formula  space group  system  method  remark  top zone-centre optical mode [1/cm]
TaAu3  P4/mmm  -  PBEsol  without LO-TO splitting  171
ZnCd2S3  Cmc2_1  -  PBEsol  without LO-TO splitting  315
CuBiZrS4  Imma  -  PBEsol  without LO-TO splitting  344
Bi2PbSnO6  R-3  -  PBEsol  without LO-TO splitting  584
KMg4Sb3  R-3m  under biaxial strain of +3% in the (0001) plane, other dimensions fixed  HSE06  without LO-TO splitting  303
Co2NiSi3P6  C2  (010)-plane biaxial strain: +1.2%  PBEsol  without LO-TO splitting  517
ZrW2S5Se  Cm  4.5 GPa  GFN1-xTB (tight binding)  without LO-TO splitting  429
InAlMo2O8  P-3m1  (0001)-plane biaxial strain: +1%  r2SCAN  without LO-TO splitting  993